First-principles data

Calculations on Ti2GaN in #160 with r2SCAN yield a resistivity times mean free path, ρλ (in the basal plane) of 13.24 10⁻¹⁶ Ω m² and a resistivity times mean free path, ρλ (along c) of 19.30 10⁻¹⁶ Ω m².
Calculations on Hf4CoSi in #97 with PBEsol yield a resistivity times mean free path, ρλ (in the basal plane) of 28.01 10⁻¹⁶ Ω m², a resistivity times mean free path, ρλ (along c) of 9.389 10⁻¹⁶ Ω m², a Poisson's ratio (Hill average) of 0.370, a longitudinal speed of sound in a polycrystal of 3.961 km/s, a transverse speed of sound in a polycrystal of 1.802 km/s and an elastic Debye temperature of 232.2 K.
Calculations on PdAu2Zn in #99 with r2SCAN yield a resistivity times mean free path, ρλ (in the basal plane) of 10.42 10⁻¹⁶ Ω m² and a resistivity times mean free path, ρλ (along c) of 9.996 10⁻¹⁶ Ω m².
Calculations on Nb2Ni in I4/mcm with PBEsol yield a resistivity times mean free path, ρλ (in the basal plane) of 8.890 10⁻¹⁶ Ω m², a resistivity times mean free path, ρλ (along c) of 7.694 10⁻¹⁶ Ω m², a Poisson's ratio (Hill average) of 0.358, a longitudinal speed of sound in a polycrystal of 5.767 km/s, a transverse speed of sound in a polycrystal of 2.714 km/s and an elastic Debye temperature of 366.8 K.
Calculations on SrLi2 in #191 with r2SCAN yield a resistivity times mean free path, ρλ (in the basal plane) of 13.48 10⁻¹⁶ Ω m² and a resistivity times mean free path, ρλ (along c) of 19.43 10⁻¹⁶ Ω m².
With r2SCAN, we obtain for MgHfZrAg in #99 a resistivity times mean free path, ρλ (in the basal plane) of 19.85 10⁻¹⁶ Ω m² and a resistivity times mean free path, ρλ (along c) of 19.73 10⁻¹⁶ Ω m².
Calculations on β-Sn in I41/amd with LDA yield a resistivity times mean free path, ρλ (in the basal plane) of 7.889 10⁻¹⁶ Ω m² and a resistivity times mean free path, ρλ (along c) of 9.080 10⁻¹⁶ Ω m².
Calculations on ZrZn2Si in P4/mmm (on the lattice of TiZn2Si) with vdW-DF2 yield a resistivity times mean free path, ρλ (in the basal plane) of 11.80 10⁻¹⁶ Ω m² and a resistivity times mean free path, ρλ (along c) of 15.44 10⁻¹⁶ Ω m².
With r2SCAN, we obtain for RuNiGe2 in #123 a resistivity times mean free path, ρλ (in the basal plane) of 10.09 10⁻¹⁶ Ω m² and a resistivity times mean free path, ρλ (along c) of 14.04 10⁻¹⁶ Ω m².
Calculations on IrB4 in #166 with PBEsol yield a resistivity times mean free path, ρλ (in the basal plane) of 12.26 10⁻¹⁶ Ω m², a resistivity times mean free path, ρλ (along c) of 11.19 10⁻¹⁶ Ω m², a Poisson's ratio (Hill average) of 0.333, a longitudinal speed of sound in a polycrystal of 6.570 km/s, a transverse speed of sound in a polycrystal of 3.287 km/s and an elastic Debye temperature of 542.7 K.
Calculations on V2C in R-3m with PBEsol yield a resistivity times mean free path, ρλ (in the basal plane) of 10.29 10⁻¹⁶ Ω m² and a resistivity times mean free path, ρλ (along c) of 7.880 10⁻¹⁶ Ω m².
Calculations on Ti2AuZn in #139 with r2SCAN yield a resistivity times mean free path, ρλ (in the basal plane) of 5.828 10⁻¹⁶ Ω m² and a resistivity times mean free path, ρλ (along c) of 12.45 10⁻¹⁶ Ω m².
Calculations on Pd2Cu3In in #189 with PBEsol yield a resistivity times mean free path, ρλ (in the basal plane) of 8.979 10⁻¹⁶ Ω m², a resistivity times mean free path, ρλ (along c) of 7.792 10⁻¹⁶ Ω m², a Poisson's ratio (Hill average) of 0.348, a longitudinal speed of sound in a polycrystal of 4.410 km/s, a transverse speed of sound in a polycrystal of 2.127 km/s and an elastic Debye temperature of 294.7 K.
With r2SCAN, we obtain for MgPt2In in I4/mmm a resistivity times mean free path, ρλ (in the basal plane) of 18.75 10⁻¹⁶ Ω m² and a resistivity times mean free path, ρλ (along c) of 7.323 10⁻¹⁶ Ω m².
With PBEsol, we obtain for TaV2 in I4/mmm (on the lattice of ZrV2) a resistivity times mean free path, ρλ (in the basal plane) of 4.845 10⁻¹⁶ Ω m² and a resistivity times mean free path, ρλ (along c) of 9.683 10⁻¹⁶ Ω m².
With PBEsol, we obtain for Sc2Zn in #139 (cell parameters taken from Hf2Zn) a resistivity times mean free path, ρλ (in the basal plane) of 14.27 10⁻¹⁶ Ω m² and a resistivity times mean free path, ρλ (along c) of 13.52 10⁻¹⁶ Ω m².
With PBEsol, we obtain for LaGaGe in #191 a resistivity times mean free path, ρλ (in the basal plane) of 25.42 10⁻¹⁶ Ω m², a resistivity times mean free path, ρλ (along c) of 33.44 10⁻¹⁶ Ω m², a Poisson's ratio (Hill average) of 0.221, a longitudinal speed of sound in a polycrystal of 4.530 km/s, a transverse speed of sound in a polycrystal of 2.710 km/s and an elastic Debye temperature of 314.9 K.
Calculations on La2PSe in R-3m with r2SCAN yield a resistivity times mean free path, ρλ (in the basal plane) of 19.78 10⁻¹⁶ Ω m² and a resistivity times mean free path, ρλ (along c) of 23.38 10⁻¹⁶ Ω m².
With PBEsol, we obtain for Hf2NbGa in #123 a resistivity times mean free path, ρλ (in the basal plane) of 7.296 10⁻¹⁶ Ω m², a Poisson's ratio (Hill average) of 0.336, a longitudinal speed of sound in a polycrystal of 4.077 km/s, a transverse speed of sound in a polycrystal of 2.027 km/s and an elastic Debye temperature of 255.8 K.
With r2SCAN, we obtain for Zn3Al in #139 a resistivity times mean free path, ρλ (in the basal plane) of 5.797 10⁻¹⁶ Ω m² and a resistivity times mean free path, ρλ (along c) of 6.431 10⁻¹⁶ Ω m².
Calculations on LiAgCu in #156 (cell parameters taken from PdAgCu) with r2SCAN yield a resistivity times mean free path, ρλ (in the basal plane) of 7.484 10⁻¹⁶ Ω m² and a resistivity times mean free path, ρλ (along c) of 16.12 10⁻¹⁶ Ω m².
Calculations on LaRu2In2B in #123 with PBEsol yield a resistivity times mean free path, ρλ (in the basal plane) of 32.18 10⁻¹⁶ Ω m², a resistivity times mean free path, ρλ (along c) of 25.68 10⁻¹⁶ Ω m², a Poisson's ratio (Hill average) of 0.238, a longitudinal speed of sound in a polycrystal of 5.345 km/s, a transverse speed of sound in a polycrystal of 3.133 km/s and an elastic Debye temperature of 392.7 K.
Calculations on MgPd2Ag in P4/mmm with r2SCAN yield a resistivity times mean free path, ρλ (in the basal plane) of 14.15 10⁻¹⁶ Ω m² and a resistivity times mean free path, ρλ (along c) of 13.06 10⁻¹⁶ Ω m².
With PBEsol, we obtain for Mg2ScAu in #99 a resistivity times mean free path, ρλ (in the basal plane) of 14.35 10⁻¹⁶ Ω m², a resistivity times mean free path, ρλ (along c) of 13.08 10⁻¹⁶ Ω m², a Poisson's ratio (Hill average) of 0.288, a longitudinal speed of sound in a polycrystal of 4.057 km/s, a transverse speed of sound in a polycrystal of 2.213 km/s and an elastic Debye temperature of 270.1 K.